{"formula": "HfSn₂SiO₈", "sg": "Pmmm", "case": "+1% isotropic strain within the (001) plane", "xc": "DFT (r2SCAN)", "lattice constant a [Å]": 3.115, "lattice constant b [Å]": 6.630, "lattice constant c [Å]": 6.621, "density [g/cm³]": 6.946, "mean distance to the nearest neighbour [Å]": 1.966, "shortest distance from Hf to its first shell of neighbours [Å]": 2.023}